We ran HSE06 hybrid DFT on the hydrogen–germanium complex (H_i–Ge_Al) in 2H-AlN (charge +1, spin 1/2, about Cs symmetry, nucleus: N with 4 Al at 1.87 to 1.90 Å, 2.32 Å from the atom with the most spin) (remark: this charge is never the stable one) and found that its principal ¹⁴N hyperfine value (smallest in size) is 5.55 MHz, its principal ¹⁴N hyperfine value (middle in size) is 5.62 MHz, its principal ¹⁴N hyperfine value (largest in size) is 14.9 MHz and its core-polarization part of the isotropic ¹⁴N hyperfine coupling is -2.79 MHz.